DFT results

Co4PdFe (space group Pmm2)
functional: DFT-PBEsol
min. optical phonon freq. at Γ (imag. as negative): 90.31 cm^-1

In<sub>3</sub>Pd<sub>4</sub>Sb (space group No. 65)
functional: PET-OMat-S (machine-learned potential)
cell volume per atom: 20.2 Å³ per atom

S<sub>4</sub>Se<sub>4</sub>Sn<sub>3</sub>Ti (space group No. 6), +1.5% uniaxial strain along [010]
functional: rev-vdW-DF2
cell volume per atom: 24.2 Å³ per atom

FeIr3Ga4 (space group Im-3m)
functional: DFT-PBEsol
cell volume per atom: 13.3 Å³ per atom

Mg4Li3Ge (space group R-3m)
functional: DFT-r2SCAN
mass density: 2.104 g cm⁻³
nearest-neighbor distance averaged over all atoms: 2.879 Å
unit-cell parameter a: 4.691 Å
unit cell dimension c: 23.69 Å
avg. 1NN shell distance (Li site): 3.048 Å

Nd2FeIrO6 (space group P4/mmm)
functional: DFT-PBEsol
net magnetic moment μ: 1.01 μB per atom

In<sub>3</sub>Ni<sub>4</sub>Ti (space group No. 139)
functional: MACE-MPA-0 (machine-learned potential)
cell volume per atom: 15.1 Å³ per atom

NiRu<sub>7</sub> (space group No. 225)
functional: DFT-PBEsol
remark: doubtful
N(E) within ~0.2 eV of E<sub>F</sub>: 0.982 states/eV per atom

Yb2FeH6 (space group Fm-3m)
functional: PET-OMat-S (machine-learned potential)
aggregate compressional wave velocity V<sub>P</sub>: 4.146 km/s
shear sound speed (polycrystalline): 2.145 km/s
Θ<sub>D</sub> (elastic): 348.6 K

Cu<sub>2</sub>GaMnSe<sub>4</sub> (space group No. 42)
functional: DFT-r2SCAN
calculated bandgap: 0.00 eV

Ag<sub>4</sub>Al<sub>6</sub>IrNi (space group No. 99)
functional: SevenNet-l3i5 (machine-learned potential)
elastic constant C<sub>44</sub>: 7.61 GPa
Poisson's ratio (Hill): 0.428
aggregate compressional wave velocity V<sub>P</sub>: 4.161 km/s
shear sound speed (polycrystalline): 1.475 km/s
Θ<sub>D</sub> (elastic): 200.3 K

As<sub>2</sub>BaMnNi (space group No. 119), spins parallel
functional: DFT (LDA)
net magnetic moment μ: 0.00 μB per atom

Fe<sub>2</sub>Mn<sub>2</sub>Ni<sub>3</sub>Pt (space group No. 12)
functional: HSEsol
N(E) within ~0.4 eV of E<sub>F</sub>: 0.360 states/eV per atom
largest on-site spin moment: 4.017 μB

Li2ZnSnS4 (space group P-42c)
functional: WC
remark: doubtful: it includes the strain energy of another functional's geometry
E<sub>f</sub>: -0.93 eV per atom

Sr4Hf3O10 (space group I4/mmm), +0.5% biaxial strain in the (110) plane
functional: DFT-r2SCAN
reciprocal of the direction-averaged inverse hole effective mass: 1.377 m₀
strain energy: 0.577 meV atom⁻¹
avg. in-plane stress (+ = tension): 1.453 GPa

Mn2Cu9Sb (space group P4/mmm), at 4.5 GPa
functional: DFT-PBEsol
N(E) within ~0.4 eV of E<sub>F</sub>: 0.540 states/eV per atom
spin polarization near E<sub>F</sub>: -45.30 %
largest on-site spin moment: 3.591 μB

B<sub>4</sub>C<sub>2</sub>Ce<sub>2</sub>CoIr<sub>3</sub> (space group No. 21)
functional: DFT-r2SCAN
remark: doubtful: the average over energy may be far from the value at the Fermi level itself, and can even change the other way
N(E) within ~0.4 eV of E<sub>F</sub>: 0.880 states/eV per atom

AlPtZr (space group No. 189)
functional: rev-vdW-DF2
remark: doubtful: the average over energy may be far from the value at the Fermi level itself, and can even change the other way
N(E) within ~0.2 eV of E<sub>F</sub>: 0.647 states/eV per atom

S<sub>2</sub>TiV (space group No. 164)
functional: DFT-r2SCAN
cell volume per atom: 14.1 Å³ per atom

Ag<sub>2</sub>AuIn (space group No. 123)
functional: AM05
E<sub>f</sub>: -0.12 eV per atom

carbon diselenide (CSe<sub>2</sub>) (space group No. 136)
functional: HSE12s
remark: doubtful
reciprocal of the direction-averaged inverse hole effective mass: 1.065 m₀

AsBiN<sub>2</sub>Sr<sub>6</sub> (space group No. 225)
functional: DFT-r2SCAN
reciprocal of the direction-averaged inverse hole effective mass: 0.247 m₀

AuFeGa<sub>2</sub>Rh<sub>4</sub> (space group No. 123)
functional: DFT-PBEsol
G<sub>Hill</sub>: 58.74 GPa
Hill-averaged Young's modulus: 161.6 GPa
elastic constant C<sub>11</sub>: 286.2 GPa
elastic constant C<sub>12</sub>: 144.1 GPa
elastic constant C<sub>13</sub>: 212.0 GPa
elastic constant C<sub>33</sub>: 250.7 GPa

BaMo<sub>2</sub>O<sub>4</sub> (space group No. 141)
functional: DFT-r2SCAN
E<sub>f</sub>: -2.08 eV per atom